DFT results

Crystal  Space group  Functional  Remark  ΔE_f [eV/atom]
InGa2Al3Sb6  No. 6  GGA-PBEsol  -  -0.10
NdCr4B  No. 191  GGA-PBE  -  0.21
CoAu2Cu  C2/m  RPBE  -  0.23
KAl2TaO6  No. 99  MACE-MPA-0 (machine-learned potential)  -  -2.50
Be3MgO4  No. 38  r²SCAN+rVV10  doubtful: it includes the strain energy of another functional's geometry  -2.85
Hf2TiO6  No. 164  GGA-PBE  doubtful: it includes the strain energy of another functional's geometry  -3.26
TiBiFe2O6  No. 146  r²SCAN  doubtful: it includes the strain energy of another functional's geometry  -1.97
InGa3P2Sb2  No. 160  LDA  -  -0.19
Ba2NbSnO6  No. 123  r²SCAN  doubtful: it includes the strain energy of another functional's geometry  -2.74
Ti3Ni3SiGe2  No. 189  r²SCAN  -  -0.73
MnFeCo2  No. 10  GGA-PBEsol  doubtful: it includes the strain energy of another functional's geometry  0.11
La2Ag4ZnGa  No. 166  LDA  -  -0.21
MgGe3O4  No. 107  rev-vdW-DF2  -  -1.53
TiNbNi4Al2  No. 123  revTPSS  doubtful: it includes the strain energy of another functional's geometry  -0.52
GeCO4  No. 216  r²SCAN  -  -1.08
CoCu2Al3  No. 42  r²SCAN  doubtful: it includes the strain energy of another functional's geometry  -0.06